DFT results

At the GGA-PBE level, Au2AgN [#123] (-1% (001) biaxial strain) shows a lowest zone-center optical phonon frequency (negative if imaginary) of -40.75 1/cm.

At the PET-OMAD-S (machine-learned potential) level, TaSiAs [P4/nmm] shows a lowest zone-center optical phonon frequency (negative if imaginary) of 103.4 1/cm.

According to r²SCAN, Bi2Mg2Ca [#164] (+0.5% uniaxial deformation along [1-100]) has a lowest zone-center optical phonon frequency (negative if imaginary) of 58.49 1/cm.

At the r²SCAN level, GeSiO4 [#65] ([001]–[010] shear strain: +4.5%) shows a lowest zone-center optical phonon frequency (negative if imaginary) of 193.5 1/cm, an average electronic part of the relative permittivity of 3.614 and a directionally averaged long-wavelength refractive index of 1.901.

According to SevenNet-0 (machine-learned potential), VTi2ZrS8 [#10] has a lowest zone-center optical phonon frequency (negative if imaginary) of 60.88 1/cm.

According to GGA-PBEsol, SiGe [#51] (-1.6% uniaxial deformation along [001]) has a lowest zone-center optical phonon frequency (negative if imaginary) of 91.18 1/cm.

At the PET-OMat-S (machine-learned potential) level, AlGa2As3 [#156] shows a lowest zone-center optical phonon frequency (negative if imaginary) of 54.72 1/cm.

According to PET-OMat-S (machine-learned potential), a sheet of GeBiInTe4 has a lowest zone-center optical phonon frequency (negative if imaginary) of -40.43 1/cm.

At the PBE+D3(BJ) level, 2H-WSSe ([0001]–[11-20] shear strain: +5.4%) shows a lowest zone-center optical phonon frequency (negative if imaginary) of 21.19 1/cm, an average electronic part of the relative permittivity of 12.49 and a directionally averaged long-wavelength refractive index of 3.535.

At the DFT-LDA level, 2H-AlN shows a lowest zone-center optical phonon frequency (negative if imaginary) of 238.5 1/cm.

At the GGA-PBEsol level, MoSiC2 [#156] shows a lowest zone-center optical phonon frequency (negative if imaginary) of 85.49 1/cm.

At the r2SCAN+D3(BJ) level, Ga2TeSe [#186] (remark: doubtful) shows a lowest zone-center optical phonon frequency (negative if imaginary) of 30.55 1/cm.

According to GGA-PBEsol, Hg3Na [#221] has a lowest zone-center optical phonon frequency (negative if imaginary) of 41.79 1/cm.

At the rVV10 level, herzenbergite (SnS) (+1.2% (100) biaxial strain) shows a lowest zone-center optical phonon frequency (negative if imaginary) of 37.70 1/cm.

At the GFN1-xTB (tight binding) level, Mo3WS8 [#25] (remark: doubtful: it relaxed to a cell whose proportions differ from the given one's by over 8%) shows a lowest zone-center optical phonon frequency (negative if imaginary) of 21.69 1/cm.

According to MACE-MPA-0 (machine-learned potential), InScO3 [R3] has a lowest zone-center optical phonon frequency (negative if imaginary) of 129.8 1/cm.

At the GGA-PBEsol level, tetragonal TiPbO3 [#99] (+2.4% (001) biaxial strain) (remark: doubtful) shows a lowest zone-center optical phonon frequency (negative if imaginary) of -49.25 1/cm.

At the PET-OMat-S+D3(BJ) (machine-learned potential) level, Lu2PCl2Br [#10] shows a lowest zone-center optical phonon frequency (negative if imaginary) of -55.97 1/cm.

According to vdW-DF2, wurtzite GaN has a lowest zone-center optical phonon frequency (negative if imaginary) of 135.0 1/cm.

At the CHGNet 0.3.0 (machine-learned potential) level, spherocobaltite (CoCO3) (+3% uniaxial deformation along [0001]) shows a lowest zone-center optical phonon frequency (negative if imaginary) of 82.02 1/cm.

At the GGA-PBEsol level, Al2AsP [#160] shows a lowest zone-center optical phonon frequency (negative if imaginary) of 85.18 1/cm and an average electronic part of the relative permittivity of 8.905.

At the PET-OMat-S (machine-learned potential) level, VMoC [#156] shows a lowest zone-center optical phonon frequency (negative if imaginary) of 199.2 1/cm.

At the BLYP+D3 level, beta-GaSe [P63/mmc] (at 1.5 GPa) shows a lowest zone-center optical phonon frequency (negative if imaginary) of 28.99 1/cm.

At the GGA-PBE level, CsCl-type AuCs [#221] (-1% uniaxial deformation along [110]) shows a lowest zone-center optical phonon frequency (negative if imaginary) of 46.02 1/cm and an average electronic part of the relative permittivity of 5.003.

According to rigid-ion Morse (force field), MgO [#136] has a lowest zone-center optical phonon frequency (negative if imaginary) of 71.18 1/cm.

At the PBE+D3 level, InGaAsSb [#156] shows a lowest zone-center optical phonon frequency (negative if imaginary) of 37.89 1/cm.

At the DFT-LDA level, SnMn2Re [#225] (remark: doubtful) shows a lowest zone-center optical phonon frequency (negative if imaginary) of 91.06 1/cm.

At the PET-MAD-S 1.6 (machine-learned potential) level, Sc5Y2N7 [#166] shows a lowest zone-center optical phonon frequency (negative if imaginary) of 87.73 1/cm.

At the GGA-PBEsol level, InScN2 [#166] shows a lowest zone-center optical phonon frequency (negative if imaginary) of 136.0 1/cm.

According to PET-OMat-S (machine-learned potential), NiCoMoTi [#216] has a lowest zone-center optical phonon frequency (negative if imaginary) of 178.8 1/cm.

At the GGA-PBE level, MoWO6 [#99] (remark: doubtful) shows a lowest zone-center optical phonon frequency (negative if imaginary) of -364.5 1/cm.

At the EAM (force field) level, L12 Ag3Mg [#221] (+1% (001) biaxial strain) shows a lowest zone-center optical phonon frequency (negative if imaginary) of 97.47 1/cm.